Compound & Symmetry & Theory & Remark & Enthalpy of mixing ΔH$_{mix}$ from the I$\bar{4}$ end members CdGa$_{2}$S$_{4}$ and CdAl$_{2}$S$_{4}$ [meV atom⁻¹] \\
\hline
tetragonal CdAlGaS$_{4}$ (cadmium aluminum gallium sulfide) & I$\bar{4}$ & HSE03 & doubtful: it includes the strain energy of another functional's geometry & 0.471 \\